rhombohedral La3YO6 (#148) by DFT (PBE) -> energy of formation -3.50 eV per atom
monoclinic Sn2PtSSe5 (#8), nanosheet, 2L by r2SCAN+D3(BJ) -> cleavage energy 0.31 J/m²
hexagonal LaH3O3 (#176) by DFT (LDA) -> volume 9.4 Å³ per atom
Heusler AlV3 by PET-OMAD-S (machine-learned potential) -> energy of formation -0.08 eV per atom
tetragonal AgNiIn (#107), (100)-oriented surface, 7.9-Å-thick slab by RPBE -> work function 4.02 eV
rhombohedral ordered Cd0.8Hg0.2S (#160), (11-20)-oriented surface, 8.4-Å-thick slab by PET-OMat-S+D3(BJ) (machine-learned potential) -> surface energy 0.50 J/m²
monoclinic ordered SnS1.5Se0.5 (#6), nanosheet, layer number N = 1 by PET-OMat-S+D3(BJ) (machine-learned potential) -> energy of formation -0.42 eV per atom
hexagonal TaPbS2 (#194), neutral V_Pb center, 32-atom supercell by DFT (PBEsol) -> mean outward shift of the defect site's first shell of neighbours -0.095 Å, largest shift of a host atom 0.790 Å
FeMn (P4/mmm), (101) surface, 11.9 Å film by DFT (PBEsol) (remark: doubtful) -> mean distance to the nearest neighbour 2.338 Å, distance between the film's outermost nuclei 9.818 Å, shortest distance between two atoms 2.315 Å
cubic AgSn2 (#225), Al_Sn center, 1 out of 16 by MACE-MPA-0 (machine-learned potential) -> substitution energy 0.22 eV
orthorhombic antimony selenide (Sb2Se3) (#62), nanosheet, 2L by PBE+D3(BJ) -> electron affinity 4.21 eV [observed: Sb2Se3 (Pnma): electron affinity 4.15 eV]
Ga2AlP2Sb (I-4m2), (100) surface, 4.1 Å film by DFT (PBE) -> mean distance to the nearest neighbour 2.364 Å, distance between the film's outermost nuclei 3.881 Å, shortest distance between two atoms 2.297 Å
orthorhombic InGaAlAs3 (#44), neutral Li_i center, vs. pure elements, 30 atoms/cell by DFT (r2SCAN) -> defect formation energy 0.29 eV
BaSrF2I2 (P21/m), (010) surface, 4.6 Å film by DFT (PBE) -> electron affinity 1.85 eV
InGaSb2 (P3m1) by DFT (PBEsol) -> lowest optical phonon at the zone centre (negative if imaginary) 30.75 cm⁻¹
W2MoS6 (Cm), sheet, 1 layer by rVV10 -> ionization potential 5.94 eV
Sb3GaSe4Te2, neutral Sb_Te center (site 2 of 2) in a sheet, 20-atom supercell by PBE+D3(BJ) (remark: doubtful) -> work function 4.78 eV
WMoIrCoCu4 (Amm2) by PET-OMat-S (machine-learned potential) -> energy of formation 0.20 eV per atom
monoclinic HfVS4 (#10) by DFT (LDA) (remark: doubtful: it includes the strain energy of another functional's geometry) -> energy of formation -1.28 eV per atom
tetragonal Mn2NiZn (#123), (110)-oriented surface, 6.1-Å-thick slab by DFT (PBE) -> net moment 2.01 μB per atom
cubic VNiSi (#216), (110)-oriented surface, 9.6-Å-thick slab by DFT (PBEsol) -> calculated band gap 0.00 eV
monoclinic Sc3InAl2N6 (#12) by DFT (PBEsol) -> calculated band gap 1.17 eV
rhombohedral LiAgTaNbO6 (#146) by DFT (PBEsol) -> static permittivity 53.8
Ta3MoCo2 (Fmm2), (110) surface, 4.2 Å film by DFT (PBEsol) -> calculated band gap 0.00 eV